DFT results

| crystal | system | method | result |
|---|---|---|---|
| gaseous ReO2Cl⁺ | doublet, cation of: chlorodioxorhenium | ωB97X-D3(BJ) | Re–O interatomic distance (central atom to ligand) 1.654 angstrom; Re–Cl separation 2.161 angstrom; Cl–Re–O angle 116 degrees; O-Re-O bond angle 110 degrees |
| gaseous ReOCl2⁻ | singlet, anion of: dichlorooxorhenium | ωB97X-D3(BJ) | Re–O separation 1.662 angstrom; Re–Cl interatomic distance (central atom to ligand) 2.297 angstrom; Cl-Re-Cl bond angle 119 degrees; min ∠Cl-Re-O 120 degrees; largest chlorine–rhenium–oxygen bond angle 121 degrees |
| gaseous ReO2Br⁻ | doublet, anion of: bromodioxorhenium | ωB97X-D3(BJ) | Re–O interatomic distance (central atom to ligand) 1.711 angstrom; Re–Br separation 2.446 angstrom; Br–Re–O angle 118 degrees; O-Re-O bond angle 124 degrees |